Calculated properties

| Compound | Case | Method | Remark | ¹⁷O quadrupole coupling constant (C_Q) [MHz] | Quadrupolar asymmetry parameter ηQ |
|---|---|---|---|---|---|
| amorphous In-Ga-O with In:Ga = 2:1 | O atom (bonded to 3 In and 1 Ga; to 2 In and 1 Ga without the defect; 3.21 Å from the defect) at an O vacancy (charge 0; the missing O was bonded to 2 In and 1 Ga; nearest metals Ga at 1.7 Å, In at 1.9 Å, In at 2.4 Å, In at 3.0 Å and Ga at 3.1 Å) | r2SCAN meta-GGA | such values missed their lab check; a learned potential made the glass | 3.14 | 0.22 |